[rSCAN] tetragonal LiNa2VSe4 [I-42m, No. 121] (remark: doubtful: it includes the strain energy of another functional's geometry): E_form = -1.0 eV/atom
[optB88-vdW] rhombohedral Al3Se4 [R-3m, No. 166] (remark: doubtful: it includes the strain energy of another functional's geometry): E_form = -0.8 eV/atom
[PET-OMat-S (machine-learned potential)] monoclinic TiMoReS6 [Cm, No. 8] (remark: doubtful: it includes the strain energy of another functional's geometry): E_form = -0.9 eV/atom
[HSE06+D3(BJ)] C11H15CuCl2N2O2 [P1] (remark: doubtful: it includes the strain energy of another functional's geometry): E_form = -0.2 eV/atom
[LDA] rhombohedral Sn5SSe3Te [R3m, No. 160] (remark: doubtful: it includes the strain energy of another functional's geometry): E_form = -0.4 eV/atom
[RPA@r2SCAN] rhombohedral MgNi2TaO6 [R3, No. 146]: E_form = -2.1 eV/atom
[r2SCAN-L] trigonal HfNbSi2C4 [P3m1, No. 156]: E_form = -0.1 eV/atom
[r2SCAN+rVV10] InCrGaF6 [C2]: E_form = -2.6 eV/atom
[SOGGA] tetragonal Ta2Pt [I4/mcm, No. 140]: E_form = -0.4 eV/atom
[LDA] monoclinic TiWNiCu [Pm, No. 6] (remark: doubtful: it includes the strain energy of another functional's geometry): E_form = 0.0 eV/atom
[LDA] rhombohedral SnPb4Se4Te [R3m, No. 160] (remark: doubtful: it includes the strain energy of another functional's geometry): E_form = -0.5 eV/atom
[r2SCAN] hexagonal ZrCo5 [P6/mmm, No. 191]: E_form = -0.1 eV/atom
[LAK] monoclinic OsTeSe [P2/m, No. 10] (remark: doubtful: it includes the strain energy of another functional's geometry): E_form = -0.1 eV/atom
[PBEsol] tetragonal Ca3Y [P4/nmm, No. 129]: E_form = 0.0 eV/atom
[PBEsol] tetragonal CaB2S4 [I4/m, No. 87]: E_form = -0.9 eV/atom
[HSE06] tetragonal ScMnPd6 [P4/mmm, No. 123] (remark: doubtful: it includes the strain energy of another functional's geometry): E_form = -0.8 eV/atom
[HSE06] cubic Pd3Al [Fm-3m, No. 225] (remark: doubtful: it includes the strain energy of another functional's geometry): E_form = -0.8 eV/atom
[PBEsol] orthorhombic Zr2PdSi2 [Immm, No. 71]: E_form = -1.0 eV/atom
[MACE-MPA-0 (machine-learned potential)] orthorhombic Cr3GaN [Cmcm, No. 63]: E_form = -0.3 eV/atom
[r2SCAN] tetragonal AgCu2AsSe4 [P-42m, No. 111] (remark: doubtful: it relaxed to a cell whose proportions differ from the given one's by over 8%): E_form = 0.0 eV/atom
[AM05] monoclinic La2SSe2 [C2/m, No. 12]: E_form = -2.0 eV/atom
[HSE06] Pb2SnZnSe4 [P4/mmm] (remark: doubtful: it includes the strain energy of another functional's geometry): E_form = -0.5 eV/atom
[HSE06] La3HgO [Pm-3m] (remark: doubtful: it includes the strain energy of another functional's geometry): E_form = -1.5 eV/atom
[rVV10] orthorhombic CdPI [Cmcm, No. 63]: E_form = -0.4 eV/atom
[optB86b-vdW] tetragonal Sr6CTeCl6 [P4/mmm, No. 123]: E_form = -1.9 eV/atom
[PBEsol] monoclinic NbCrW4CN5 [Pm, No. 6]: E_form = -0.5 eV/atom
[SevenNet-0 (machine-learned potential)] hexagonal CaHgSn [P63/mmc, No. 194] (remark: doubtful: it relaxed to a cell whose proportions differ from the given one's by over 8%): E_form = -0.5 eV/atom
[PBEsol] rhombohedral Mg3Sc2O6 [R3m, No. 160]: E_form = -3.0 eV/atom
[LAK] trigonal ScInAl2O6 [P-3m1, No. 164]: E_form = -3.1 eV/atom
[r2SCAN+D3(BJ)] rhombohedral NaScO2 [R-3m, No. 166]: E_form = -2.9 eV/atom
[PET-OMat-S (machine-learned potential)] hexagonal HgZnSSe [P63mc, No. 186]: E_form = -0.4 eV/atom
[vdW-DF-cx] La3Fe2Ge2 [Immm] (remark: doubtful: it includes the strain energy of another functional's geometry): E_form = -0.5 eV/atom